Calculated properties

Rb3Cd2F7 (I4/mmm) by r2SCAN -> me* (∥ ab) 0.48 mₑ, electron mass parallel to the c-axis 0.57 mₑ
orthorhombic Bi2CuMnS5 (Cmc21) by r2SCAN -> principal component of the electric field gradient at the copper site 2.44 ×10²¹ V/m², (Vxx − Vyy)/Vzz at the Cu site 0.86, unsigned quadrupole coupling constant (QCC) of Cu 13.0 MHz, highest Cu NQR frequency 7.24 MHz, principal component of the electric field gradient at the manganese site 0.67 ×10²¹ V/m², (Vxx − Vyy)/Vzz at the Mn site 0.77
tetragonal Ca2Zr2BiSb (P4mm) by r2SCAN+rVV10 -> zirconium 4d occupation number per atom 3.3, zirconium 4d band centre (filled states only, Fermi level at zero) -1.25 eV, bismuth 6s occupation number per atom 1.7, bismuth 6s band centre (filled states only, Fermi level at zero) -11.30 eV, bismuth 6p occupation number per atom 4.4, bismuth 6p band centre (filled states only, Fermi level at zero) -2.85 eV
hexagonal HfCu2Zn (P63/mmc) by r2SCAN -> mean atomic volume 14.8 Å³/atom